When Ru2AlSn in P4/mmm, No. 123 is calculated with SCAN (remark: doubtful: it includes the strain energy of another functional's geometry), the energy of mixing from RuAl and RuSn in the Pm-3m structure is -16.53 meV/atom.